{"compound": "reaction CCHCH2CHC* + O* → CCHCHCHC* + OH* on the Ir(111) surface", "method": "optB88-vdW//rev-vdW-DF2", "remark": "not checked against measurements", "energy change of the surface reaction, each species adsorbed on its own [eV]": 0.34}
{"compound": "CH2CHCHCH2O(a) → CH2CHCHCH2(a) + O(a) on the Ru(10-11) facet", "method": "rev-vdW-DF2", "remark": "not checked against measurements", "energy change of the surface reaction, each species adsorbed on its own [eV]": -0.82}
{"compound": "the reaction NH* + O* → OH* + N* on W(110)", "method": "r2SCAN+rVV10//rev-vdW-DF2", "remark": "not checked against measurements", "energy change of the surface reaction, each species adsorbed on its own [eV]": 1.07}
{"compound": "α-cristobalite SiO2(101) surface with 4.9 single silanols/nm²", "system": "etch step (*O)3Si(CF3) + HF(g) + H2O(g) → (*O)2SiF(CF3) + *OH + H2O(g) (HF breaking the Si-O back bond, with H2O as the proton's relay), 1.63 nm² cell", "method": "HSE06-D3(BJ)//r2SCAN+rVV10 with a CCSD(T) cluster correction", "remark": "not checked against measurements; the product is barely a minimum", "energy of reaction from infinitely separated reactants to surface-bound products prior to desorption [eV]": 0.37}
{"compound": "NH2/OH/NH-terminated amorphous Si2N2O (1.7, 3.4 and 3.4 groups/nm², respectively)", "system": "reaction N-H* + Si2H6 → N-SiH3* + SiH4, 1.18 nm² cell", "method": "rev-vdW-DF2//r2SCAN+rVV10", "remark": "not checked against measurements; its edge-sharing tetrahedra may be unusually reactive; one patch of a glass that a learned potential made; the slab has a lower form", "reaction energy with the products still adsorbed, referenced to the separated reactants [eV]": -0.67, "reaction energy to the fully separated products, referenced to the separated reactants [eV]": -0.43, "desorption energy of the gaseous by-product [eV]": 0.24}
{"compound": "amorphous Al2O3 surface bearing 7.2 OH per square nanometre", "system": "etch step *Al + *OH + HF(g) + HF(g) → *Al-F + HF(g) + H2O(g) (HF turning OH into H2O, with a second HF as the proton's relay), 1.11 nm² cell", "method": "RPBE//r2SCAN+rVV10", "remark": "not checked against measurements; one patch of a glass that a learned potential made; the surface is metastable, as it has a lower form", "energy of the separated products relative to the separated reactants [eV]": -0.68, "E_rxn at the best site found, isolated reactants to isolated products [eV]": -0.76, "energy change from the separated reactants to the products as adsorbed, desorption not included [eV]": -1.00, "total desorption energy of both gaseous products [eV]": 0.32}
{"compound": "detachment of the CH2CH2CHCHCH2CHCHCH ring from Rh(cyclo[CH2CH2CHCHCH2CHCHCH])* on Rh(211), with both the ring and Rh remaining adsorbed", "method": "r2SCAN+rVV10//rev-vdW-DF2", "remark": "this method puts whole depositions too far uphill; the slab's lower magnetic state isn't used", "energy change of the surface reaction, each species adsorbed on its own [eV]": -0.01}
{"compound": "bare Cu(111) slab", "system": "reaction Ta(NMe2)5 → C10H29N5Ta* + H* (by C-H scission; Ta(NMe2)5 = pentakis(dimethylamido)tantalum), 0.88 nm² cell", "method": "rev-vdW-DF2//r2SCAN+rVV10", "remark": "not checked against measurements", "reaction energy with the products still adsorbed, referenced to the separated reactants [eV]": -0.47}
{"compound": "splitting of surface-bound HI into adsorbed hydrogen and iodine atoms on Si-terminated NbSi2(10-12)", "method": "r2SCAN+rVV10//rev-vdW-DF2", "remark": "not checked against measurements", "energy change of the surface reaction, each species adsorbed on its own [eV]": -1.95}
{"compound": "dissociation of adsorbed CH2CHCH2 into adsorbed CH2CHCH and an adsorbed H atom on Si-terminated PtSi(011) (axes b < a < c)", "method": "optB88-vdW//rev-vdW-DF2", "remark": "not checked against measurements", "energy change of the surface reaction, each species adsorbed on its own [eV]": -0.44}
{"compound": "the reaction SiBrCl* → SiBr* + Cl* on Si-terminated C54-TiSi2(111)", "method": "rev-vdW-DF2", "remark": "not checked against measurements", "energy change of the surface reaction, each species adsorbed on its own [eV]": 0.10}
{"compound": "loss of one H atom from adsorbed Ti(C2H5)Cl3 to the surface, forming Ti(C2H4)Cl3* and H*, on Al-terminated Al3Ti(110)", "method": "optB88-vdW//rev-vdW-DF2", "remark": "this method puts whole depositions too far uphill", "energy change of the surface reaction, each species adsorbed on its own [eV]": 0.38}
{"compound": "TiN(111), with a full layer of O in the places of the next N, and H on one O in three", "system": "reaction O-H* + HfCp2Cl2 → O-Hf(C5H5)Cl2* + CpH (HfCp2Cl2 = dichlorobis(cyclopentadienyl)hafnium), 0.93 nm² cell", "method": "optB88-vdW//r2SCAN+rVV10", "remark": "not checked against measurements", "reaction energy with the products still adsorbed, referenced to the separated reactants [eV]": -1.60, "reaction energy to the fully separated products, referenced to the separated reactants [eV]": -1.07, "desorption energy of the gaseous by-product [eV]": 0.53}
{"compound": "amorphous TiO2 with 4.1 OH per nm²", "system": "reaction [C5H6N]* + Ru(tmm)(CO)3 → [C5H6N]Ru(tmm)(CO)2* + CO (Ru(tmm)(CO)3 = tricarbonyl(trimethylenemethane)ruthenium) at a full inhibitor layer of pyridine (bound by pyridine + H* → C5H6N*; 1.4 per nm²), less one molecule per cell,, 1.46 nm² cell", "method": "optB88-vdW//r2SCAN+rVV10", "remark": "not checked against measurements; a product has no bond to the surface, and might desorb; one patch of a glass that a learned potential made", "reaction energy with the products still adsorbed, referenced to the separated reactants [eV]": 0.96, "reaction energy to the fully separated products, referenced to the separated reactants [eV]": 1.27}
{"compound": "the reaction CHCHCH* → C2H2* + CH* on Ni/Si-terminated NiSi(111) precovered with 13.0 Si per nm²", "system": "1.16 nm² cell", "method": "r2SCAN+rVV10//rev-vdW-DF2", "remark": "not checked against measurements", "energy change of the surface reaction, each species adsorbed on its own [eV]": 0.12}
{"compound": "loss of one Cl atom from adsorbed AlH(CH3)2Cl to the surface, forming AlH(CH3)2* and Cl*, on Al-terminated Al3Ta(110)", "method": "rev-vdW-DF2", "remark": "this method puts whole depositions too far uphill", "energy change of the surface reaction, each species adsorbed on its own [eV]": -0.17}
{"compound": "the reaction SiCl2I* → SiClI* + Cl* on Co/Si-terminated CoSi(100)", "method": "optB88-vdW//rev-vdW-DF2", "remark": "not checked against measurements", "energy change of the surface reaction, each species adsorbed on its own [eV]": 0.09}
{"compound": "organosilicate glass (SiCOH) with one methyl group to each Si (modelled as Si22C22O33H66)", "system": "reaction Si-CH3 + HCl → Si-Cl + CH4 of one molecule with one Si-CH3 bond, at one 1.84 Å bond picked as typical, with the attacked Si bonded to 3 O and 1 C, and the leaving C to 3 H and 1 Si at angles of 111°, 111° and 111° to the bond", "method": "rev-vdW-DF2 on r2SCAN+rVV10 geometries", "remark": "the same calculation in r2SCAN+rVV10 missed its lab check on reaction energies; the glass is a bond-switching model", "reaction energy ΔE (from the isolated molecule and bare glass, byproduct released as gas, negative if favorable) [eV]": -1.03}
{"compound": "AlN with an amorphous structure", "system": "reaction Al-N + HBr → Al-Br + H-N of one molecule with one Al-N bond, at one 1.84 Å bond picked for a low transition state and for a low product, with the attacked Al bonded to 4 N, and the leaving N to 3 Al at angles of 104° and 120° to the bond", "method": "r2SCAN+rVV10", "remark": "this method missed its lab check on reaction energies; a learned potential made the glass; other bonds change too; the search is unsure in glasses with a metal; the molecule falls apart with no barrier; the attacked bond doesn't fully break", "product-state energy with the free molecule plus empty glass as the zero of energy (negative = more stable) [eV]": -0.79}
{"compound": "(2×1)-reconstructed Si(100) surface with each dimer atom capped by a single F", "system": "etch step (*Si)2(*SiF)SiF + HF(g) → (*Si)(*SiF)SiF2 + *SiH (HF breaking the Si-Si back bond; doped with P; P in place of a subsurface Si, two bonds from the site), 1.18 nm² cell", "method": "RPBE//r2SCAN+rVV10", "remark": "not checked against measurements; a state is metallic, and so sensitive to the k-mesh; for very heavy doping, and the dopant's effect is uncertain by about 0.1 eV", "reaction energy ΔE_r (product relative to isolated reactants) [eV]": -0.08}
{"compound": "CH3C(CH2)(CH3)NH2(a) → CH3C(CH)(CH3)NH2(a) + H(a) on the Ni(111) facet", "method": "RPBE//rev-vdW-DF2", "remark": "not checked against measurements", "energy change of the surface reaction, each species adsorbed on its own [eV]": -0.15}
{"compound": "otherwise clean Si(001)-2×1 with one P atom at the nearest like top-layer site not bonded to the site", "system": "reaction SiH2Cl* → SiH2* + Cl* (decomposition of an adsorbed fragment; the group's Cl moves to a surface Si atom that is three or more bonds from its site, and its Si atom bonds to a surface Si atom that is two bonds from its site) at the two atoms of one dimer (Si-SiH2Cl and Si-Cl), 2.36 nm² cell", "method": "rev-vdW-DF2//r2SCAN+rVV10", "remark": "not checked against measurements; a state with two lone dangling bonds may have a lower, spin-polarized form; its electronic state is in doubt", "reaction energy, E(products) − E(reactants) [eV]": -0.41}
{"compound": "CHNH* → CH* + NH* on Al/Ni-terminated NiAl(110)", "method": "RPBE//rev-vdW-DF2", "remark": "not checked against measurements", "energy change of the surface reaction, each species adsorbed on its own [eV]": -0.32}
{"compound": "β-Si3N4(0001) with 6.0 × 10¹⁴ cm⁻² OH and 6.0 × 10¹⁴ cm⁻² NH", "system": "reaction O-H* + MoCp2H2 → O-MoH(C5H5)2* + H2 (MoCp2H2 = bis(cyclopentadienyl)dihydridomolybdenum), 1.50 nm² cell", "method": "rev-vdW-DF2//r2SCAN+rVV10", "remark": "not checked against measurements; the slab has a lower form", "reaction energy with the products still adsorbed, referenced to the separated reactants [eV]": -0.50, "reaction energy to the fully separated products, referenced to the separated reactants [eV]": -0.43, "desorption energy of the gaseous by-product [eV]": 0.07}